First-principles data

Compound & Symmetry & Functional & Result \\
\hline
RhTe3 & C2/m & r2SCAN+D4 & ρλ along the worst axis 99.6 10⁻¹⁶ Ω m²; ratio of the highest to the intermediate plasma energy ħω_p 1.1 \\
Nb3AsTeI5 & Pm & a sum over the Fermi surface (r2SCAN on LDA's structure, without spin-orbit coupling) & ρλ along the worst axis 275.3 10⁻¹⁶ Ω m²; degree of current spin polarization (negative when minority-spin dominated) 0.0 % \\
Ta4NiC & P4/mcc & a sum over the Fermi surface (r2SCAN on LDA's structure, without spin-orbit coupling) & ρλ along the worst axis 19.1 10⁻¹⁶ Ω m²; degree of current spin polarization (negative when minority-spin dominated) 0.0 % \\
ordered Zr0.5Ti0.5Te2 & P2/m & r2SCAN+D4 & ρλ along the worst axis 100.1 10⁻¹⁶ Ω m²; in-plane averaged ωp 2.23 eV \\
LuTaCN & P4/nmm & a sum over the Fermi surface (r2SCAN on LDA's structure, without spin-orbit coupling) & ρλ along the worst axis 57.0 10⁻¹⁶ Ω m²; degree of current spin polarization (negative when minority-spin dominated) 0.0 % \\
Ru3Rh3Ge8 & C2 & a sum over the Fermi surface (r2SCAN on LDA's structure, without spin-orbit coupling) & ρλ along the worst axis 39.7 10⁻¹⁶ Ω m²; degree of current spin polarization (negative when minority-spin dominated) 0.0 % \\